First-principles data

Compound	Symmetry	Case	Functional	Remark	WF [eV]
In2CoNiSb2	-	(11-20) film, about 9 Å thick ({110} on the underlying cubic axes), with Au for the outermost Co	PBEsol	doubtful	4.35
Au1 Ga1 Zr1	P6₃mc	(112̄0) face, 4.4 Å slab	r2SCAN+SOC	-	4.52
Y5NiSe4	I4/m	(110) surface, 12.6 Å film	HLE17	-	3.74
Ag4 Ba1 Sb2	P4₂/mnm	(100) face, 4.2 Å slab	HSE06	-	3.97
Hf1 N4 Nb2 V1	P3m1	(112̄0) face, 4.4 Å slab	r2SCAN	-	3.90
Pd3Se2	R32	(0001) surface, 5.2 Å film	PBEsol	-	5.33
Sr2PtAl	R3m	(11-20) surface, 6.5 Å film	MS-B86bl	-	2.67
Co2 Mo1 Rh1	P3m1	(112̄0) face, 5.3 Å slab	SOGGA	-	4.40
As1 Pd2 Te1	P6̄m2	(112̄0) face, 6.0 Å slab	PBEsol	-	4.85
N5 Nb3 Ti2	C2/m	(010) face, 8.6 Å slab	r2SCAN+SOC	-	2.76
B6 Nb2 Y1	-	(101̄0)-oriented slab, ~14 Å slab cut parallel to {11-20} of the hexagonal parent structure, with Cr occupying the outermost Nb sites	PBEsol	-	5.73
Ni1 S4 Ta2	P3̄m1	2D form, 2L	v2-sregTM	doubtful	5.81
Ir1 Ru4	R3̄m	(101̄1) face, 9.2 Å slab	r2SCAN	-	4.56
Hf4 Se1	I4̄2d	(100) face, 12.4 Å slab	r2SCAN	-	3.18
La5CoAu2	Pbam	(100) surface, 9.0 Å film	r2SCAN	-	2.63
Ir1 La1 Zn1	P6̄m2	(112̄0) face, 4.3 Å slab	LDA	-	3.26
Ca4 Mg1 Sr1	-	(110)-oriented slab, thickness: approx. 8 Å, indexing: ordered cell	r2SCAN	-	2.85
NbSn2	I4/mmm	(001) surface, 13.9 Å film	PBEsol	-	3.97
Cu1 Ni1 Pd1	I4mm	(110) face, 3.7 Å slab	HSE06	doubtful: the cells may be in different spin or electronic states, so their differences needn't come from the stated change	4.73
Ag4Cu5	-	(001) film, about 12 Å thick ({531} on the underlying cubic axes), with Pt for the outermost Ag	optB88-vdW	-	5.11
Ag1 Ca3 In2	P4/mmm	(110) face, 13.1 Å slab	vdW-DF-cx	-	3.32
Cu2 Ni1	P3̄m1	(101̄1) face, 10.2 Å slab	PBEsol	-	5.11
Cr1 Mn1 Ti1 V1	F4̄3m	(110) face, 4.1 Å slab	r2SCAN-L	-	4.35
Ba1 Fe2 Se4	I4/m	(100) face, 7.7 Å slab	r2SCAN	-	5.36
Ta4Rh	I4/m	(110) surface, 10.1 Å film	LDA	-	3.61
Cr3 Mo4	I4/mmm	(100) face, 4.5 Å slab	HSE06	-	3.88
Ge2 Mg4 Pd1 Pt1	P6̄m2	(112̄0) face, 4.4 Å slab	r2SCAN+SOC	-	3.84
Au1 Bi1 In2 Sn1	P3m1	(112̄0) face, 6.8 Å slab	r2SCAN+SOC	-	4.02
Pt3 W1	Pmmn	(001) face, 9.7 Å slab	AM05	-	5.25
Sr2CoPtO6	I4/m	(100) surface, 10.5 Å film	PBEsol	-	5.13
Al3 Ta2	Fdd2	(100) face, 9.1 Å slab	BEEF-vdW	-	4.41
Ti2MoPd	Fm-3m	(110) surface, 8.8 Å film	HSE12s	-	4.42